Formula  Space group  Case  Functional  Remark  Result
gas-phase dissociative ionization e⁻ + ZrCl2(NMe2)2 → ZrCl(NMe2)2 + Cl⁺ + 2 e⁻  -  -  PBE0-D3(BJ)//ωB97X-D3(BJ)  not checked against measurements  thermochemical threshold at 0 K 18.12 eV
oxidative attack of peracetic acid on the Si–Ge bond of SiH2(OH)–Ge(GeH3)3 (a cluster mimicking SiGe) in aqueous medium  -  explicit solvation by 3 extra waters, 1 molar etchant, oxidation in more than one elementary step  ωB97M-V/C-PCM//B3LYP-D4  this method missed its lab check; the change with temperature is unreliable; ωB97M-V's barriers for Ge and SiGe are far above those from measured etch rates  log10 of the pseudo-first-order Eyring rate constant per bond in s⁻¹ at 80 °C and 1 mol/L etchant -2.4
gaseous Mo(CO)6  -  10 Pa in N2 carrier gas at 100 Pa  unimolecular rate theory on CCSD(T)//PBE0-D3(BJ)  the same calculation in ωB97M-V missed its lab check on main-group rates  common logarithm of the upper bound to the total one-step unimolecular thermal decomposition rate in s⁻¹ at 100 °C -3.6; common logarithm of the upper bound to the total one-step unimolecular thermal decomposition rate in s⁻¹ at 200 °C 1.2; common logarithm of the upper bound to the total one-step unimolecular thermal decomposition rate in s⁻¹ at 300 °C 4.1; common logarithm of the upper bound to the total one-step unimolecular thermal decomposition rate in s⁻¹ at 400 °C 5.5; temperature at which the maximum estimate of the total one-step unimolecular dissociation rate reaches 0.01 s⁻¹ 130 °C
Si2ON2  Cmc2_1  Na interstitial defect (Na_i)  DFT-r2SCAN  this charge state isn't settled  shortest Na–O separation, defect charge -1 2.13 angstrom; shortest Na–O separation, defect charge -2 2.33 angstrom
in-plane V_Se–V_Se complex in freestanding single-layer InSe  -  -  rev-vdW-DF2  such values missed their lab check  E(2+/+) - E_VBM -0.27 eV; E_CBM - E(2+/+) 1.74 eV; vacuum-aligned ε(+2/+1) -6.43 eV; E(+/0) - E_VBM 0.16 eV; E_CBM - E(+/0) 1.30 eV; vacuum-aligned ε(+1/0) -5.99 eV
amorphous phase of In-Ga-Zn-O with 1:3:6 cation stoichiometry  -  Zn atom (bonded to 5 O; 3.89 Å from the defect) at interstitial H (charge -1; as H on metal; nearest metals Zn at 1.7 Å, Zn at 1.7 Å, Zn at 2.9 Å, Ga at 3.0 Å and Zn at 3.3 Å)  DFT-r2SCAN  such values missed their lab check; a learned potential made the glass; usually not the lowest form at this charge; includes a lasting rearrangement of the glass  nuclear quadrupole coupling constant C_Q of ⁶⁷Zn 8.0 MHz; EFG tensor asymmetry 0.66
surface step MoOCl4* + Si* ⟶ MoOCl3* + SiCl* on Mo3Si(110) terminated by Si  -  -  r2SCAN+rVV10//rev-vdW-DF2  this method puts whole depositions too far uphill  energy change of the surface reaction, each species adsorbed on its own -0.37 eV
the reaction Al(iPr-amd)(C2H5)2* → Al(C2H5)2* + iPr-amd* on Al/Ni-terminated NiAl(110)  -  iPr-amd: N,N'-diisopropylacetamidinate  rev-vdW-DF2  a much lower path may exist; DFT didn't follow the whole path  Al-N separation at the saddle point for the dissociating bond 2.54 angstrom; transition-state imaginary-mode wavenumber with immobile slab atoms, sign dropped 96 cm-1; q_Bader(ads) at the TS -0.26 e; zero-point energy correction to the forward activation energy 0.01 eV
baddeleyite-type HfO2  -  mean over all directions  HSE06 (partly with r2SCAN force constants) + Boltzmann transport (3- and 4-phonon scattering)  not checked against measurements; the host's anharmonic force constants fit less well than usual  phonon thermal conductivity of the isotopically pure crystal at 300 K 13.1 W/(m·K)
Langmuir–Hinshelwood step cyclo[C(C(C)(CH3))CCHC(CH3)(O)CHCH](a) + O(a) → cyclo[C(C(C)(CH2))CCHC(CH3)(O)CHCH](a) + OH(a) over Ru(10-11)  -  -  optB88-vdW//rev-vdW-DF2  the same calculation in rev-vdW-DF2 missed its lab check  ΔE‡ from the separately adsorbed reactants 1.43 eV
Mo2N  I41/amd  randomly placed H atoms on N sites, 12.0 per 100 lattice sites, or 36% of the N sites  DFT-PBEsol  the perfect host distorts too; even the perfect host changes shape in PBEsol, so it may not keep this structure  r.m.s. atomic displacement √⟨u²⟩ relative to the lattice sites 0.07 angstrom; largest principal strain against the perfect crystal at equal volume (in any cell, uncertain by up to 2 points) 1.3 %
alpha-Al2O3  R-3c  F on O's site next to a vacancy of O, charge 0, spin 1/2, about C1 symmetry  r2SCAN on HSE06 geometries  -  total spin population on the Al atoms 0.69 electrons; total spin population on the F atoms 0.09 electrons; total spin population on the O atoms 0.22 electrons
Hf0.5Zr0.5O2:Ge (polar orthorhombic, Pca2_1) with Ge on 3.12% of cation sites and 3.12% of O sites vacant, the vacancies uncompensated  -  no applied stress, random alloy modelled by one Zr16Hf15GeO62 SQS, single-domain, axis convention: 1 the longest axis, 3 parallel to P on the fluorite-referenced branch  DFT-HSE06  not checked against measurements  piezo coefficient d33 -1.6 pm/V; piezo coefficient d31 -4.0 pm/V; piezo coefficient d32 -2.6 pm/V; piezo coefficient d15 -3.7 pm/V; piezo coefficient d24 6.6 pm/V; d33,f of a substrate-clamped film along the c axis -3.50 pm/V
wurtzite AlN with Ga on 83.3% of the cation sites  -  stress-free, one quasi-random Ga40Al8N48 cell, single domain  DFT-PBEsol  the same calculation in r2SCAN+rVV10 missed its lab check  piezo coefficient d33 3.0 pm/V; piezo coefficient d31 -1.6 pm/V; piezo coefficient d15 -3.4 pm/V; d33,f of a substrate-clamped film along the c axis 2.21 pm/V
isolated slab with 2 metal-atom layers built from bulk ferroelectric Pca21 ZrO2 in the (001) orientation  -  polar axis along c, F⁻ added to the positive face and F substituted for O on the negative face, 1 of each per 27 Å² cell, face polarity as cut  r2SCAN+rVV10  not checked against measurements; the film left that phase as it relaxed, and what it became depends on the search; the k-mesh can miss a band edge  IE (positive polar face) 8.76 eV; VBM depth below the vacuum level of the negative polar face 7.90 eV; χ (P⁺ surface) 4.56 eV; E_vac − E_CBM at the negative polar face 3.70 eV; calculated E_gap (counting any surface states) 4.20 eV
the gas-phase reaction W(CH3)6 → W(CH2)(CH3)4 + CH4  -  -  optB88-vdW//PBE0-D3(BJ)  not checked against measurements; a species has a lower, rearranged form  ΔH_298K of reaction -9.4 kJ mol⁻¹
c-Si  -  B–vacancy defect pair (B_Si–V_Si), 0 charge state, S = 1/2, symmetry close to Cs  PBEsol on HSE06 geometries  -  total spin population on the B atoms 0.02 electrons; total spin population on the Si atoms 0.98 electrons
gas-phase dissociative ionization e⁻ + GeMe2Cl2 → GeMeCl2 + CH3⁺ + 2 e⁻  -  -  B2GP-PLYP-D3(BJ)//ωB97X-D3(BJ)  not checked against measurements  thermochemical threshold at 0 K 13.12 eV
wurtzite Zn0.67Mg0.33O:Sn with 4.17% cation-site substitution and 4.17% of cation sites vacant for charge compensation  -  zero external stress, random alloy modelled by one Zn28Mg16Sn2O48 SQS, no domain walls  DFT-r2SCAN  the same calculation in r2SCAN+rVV10 missed its lab check; functionals disagree widely  piezo coefficient d33 54.2 pm/V; d33,f of a substrate-clamped film along the c axis 21.25 pm/V
t-phase HfO2 (space group P42/nmc) with 6.25 cation% Ti  -  εxx = εyy = 0% referred to the polar phase's (001) plane, this phase's own lowest-energy orientation, one SQS realization, Hf30Ti2O64  DFT-PBEsol  the same calculation in r2SCAN+rVV10 missed its lab check; the tetragonal cell is distorted, and is tetragonal only on average  orientationally averaged static dielectric constant, clamped cell 33.0; static permittivity normal to the film at fixed strain, with its fourfold axis in the film's plane 39.4; lowest principal static dielectric constant at constant strain 20.0; intermediate principal component of the static permittivity tensor (clamped) 37.9; ε_max^S (static, largest principal value) 41.3
Si(OSiH3)(OH)2–CH3 + HF (aqueous Si–C cleavage, low-k organosilicate cluster model)  -  associative alternative to the lowest reaction path identified, at 1 M etchant with 3 more explicit waters  ωB97M-V/C-PCM//B3LYP-D4  this method missed its lab check  free energy of activation ΔG_act (25 °C, max. rise from reactants or any prior minimum) 170.5 kJ mol⁻¹
gas-phase reaction vtms → Si(CH3)2(CHCH2) + CH3  -  vtms: vinyltrimethylsilane, SiC5H12  a collision-limit estimate on PBE0-D3(BJ) with Lindemann falloff  not checked against measurements  lg(k_upper / s⁻¹) at 300 °C, 100 Pa of N2 -14.1
pristine W(110)  -  reaction FC6H4NH2 → C6H5FN* + H* (by C-H scission), slab cell with a surface area of 1.13 nm²  RPBE//r2SCAN+rVV10  r2SCAN+rVV10 missed its lab check on barriers  Ea from the adsorbed state 0.92 eV; TS energy relative to separated reactants -0.25 eV
amorphous SiO2 (densified)  -  reaction Si-O + HF → Si-F + H-O of one molecule with one Si-O bond, lowest identified by screening such bonds  PBE0-D3(BJ) on r2SCAN+rVV10 geometries  the same calculation in r2SCAN+rVV10 missed its lab check on reaction energies; the glass is a bond-switching model  ΔrE relative to the infinitely separated molecule and glass, negative if exoergic -1.13 eV